First-principles data

Compound	Case	Theory	Remark	Harmonic freq. (intensity-weighted avg.) [1/cm]
Si(110) slab with H atoms on the remaining surface sites	band of the bend of SiH bonded to three Si (4 modes per cell) at the reacting site after the step Cl* + H* → HCl(g) (at two bonded surface atoms (Ge-Cl and Ge-H)), computational cell 1.3 nm² in area	rev-vdW-DF2	the product may have lower forms	603
amorphous SiO2 with 4.1 OH per nm²	band of the symmetric N-C stretch of CH3 bonded to N (mixed with the rock of CH3 bonded to N; 2 modes per cell) at the reacting site before the step O-H* + O-Hf(C5H5)(NMe2)2* → (O)2Hf(C5H5)(NMe2)* + HNMe2 (earlier: HfCp(NMe2)3 binds at O-H and loses NMe2 as HNMe2), 1.5 nm² cell	PBEsol	such values missed their lab check in r2SCAN+rVV10; one small patch, and a learned potential made the glass	941